Computed values

formula & case & theory & remark & lower limit of the stable charge states [e] \\
\hline
tetragonal MgF2 & Rh substitutional on Mg (Rh_{Mg}) & DD-RSH-CAM & a further charge may be stable & -1 \\